DFT results

HSE06 hybrid DFT run on Nb6Zn7 (space group R-3m), r2SCAN lattice parameters and atomic positions finished: Sharvin conductance per unit area through the (0001) plane = 0.260 ×10¹⁵ S/m², Sharvin conductance per unit area through the (10-10) plane = 0.188 ×10¹⁵ S/m², Sharvin conductance per unit area through the (11-20) plane = 0.186 ×10¹⁵ S/m², Sharvin conductance per unit area through the (10-11) plane = 0.193 ×10¹⁵ S/m²